Simulation summary

We ran mTASK on Zn_Pt in tetragonal Hf4PtPd (P4/mmm) (1 out of 4) and found that its density of states within about 0.4 eV of the Fermi level is 0.535 states/eV per atom.
When monoclinic Ni2CuBi4 (P2_1/m) is calculated with optPBE-vdW, the density of states within about 0.4 eV of the Fermi level is 0.404 states/eV per atom.
When trigonal Pt3ZrTeSe7 (P3m1) is calculated with r2SCAN+D3(BJ)+SOC (remark: doubtful: the average over energy may be far from the value at the Fermi level itself, and can even change the other way), the density of states within about 0.4 eV of the Fermi level is 0.230 states/eV per atom.
We ran r²SCAN on Ag_Rh in tetragonal MnFeRh4Al2 (P4/mmm) (1 out of 16) and found that its density of states within about 0.4 eV of the Fermi level is 0.255 states/eV per atom, its spin polarisation near the Fermi level is -5.73 %, its net spin moment of the cell is 35.68 μB and its largest spin moment on one atom is 3.970 μB.
We ran WC on Sn substituting for Fe in FeAl6 (Cmcm) (1 in 4) and found that its density of states within about 0.4 eV of the Fermi level is 0.435 states/eV per atom.
We ran HSE on neutral V_Ag (site 3 of 3) in tetragonal Ba2Ag4SnGe3 (P-4m2) (40-atom supercell) and found that its density of states within about 0.4 eV of the Fermi level is 0.417 states/eV per atom.
When Bi_Mg in güggenite (MgCu2O3) (1 out of 8) is calculated with r²SCAN, the density of states within about 0.4 eV of the Fermi level is 0.367 states/eV per atom.
We ran WC on tetragonal MgRh2Si (P4/mmm) and found that its density of states within about 0.4 eV of the Fermi level is 0.351 states/eV per atom.
We ran DFT-LDA on trigonal NbWIrO9 (P3) and found that its density of states within about 0.4 eV of the Fermi level is 0.374 states/eV per atom.
When TaWMo2C4 (P3m1) is calculated with r²SCAN, the density of states within about 0.4 eV of the Fermi level is 0.333 states/eV per atom.
When Cr substituting for Ta in HfTaSe2Te2 (Cm) (16.7% Cr) is calculated with r2SCAN+rVV10, the density of states within about 0.4 eV of the Fermi level is 0.382 states/eV per atom, the spin polarisation near the Fermi level is -0.86 %, the net spin moment of the cell is 2.814 μB and the largest spin moment on one atom is 3.050 μB.
When a neutral Rh vacancy in La2RhGe (Amm2) (24-atom cell) is calculated with GGA-PBEsol, the density of states within about 0.4 eV of the Fermi level is 0.837 states/eV per atom.